| Compound | Symmetry | Theory | Compression modulus [GPa] |
|---|---|---|---|
| Eu2NbMoN4 | Pmma | PBE | 210 |
| Rb2Be2O3 | Cmce | r²SCAN+rVV10 | 52 |
| dipotassium tetraiodozincate (K2ZnI4) | No. 4 | r²SCAN+rVV10 | 12 |
| GaRuTh | No. 189 | r2SCAN | 129 |
| AlNbOs2 | No. 225 | r2SCAN | 279 |
| Sn3PtNi2Hf3 | No. 44 | r2SCAN | 142 |
| MnAsTe | No. 14 | r2SCAN | 58 |
| RuFeUSi2 | No. 129 | r2SCAN | 133 |
| LiNa3Br4 | No. 36 | PBE | 18 |
| Sn2Ir2SrBa | No. 129 | r2SCAN | 46 |
| InTi | No. 123 | r2SCAN | 107 |
| GdOs2B2 | Fddd | PBE | 197 |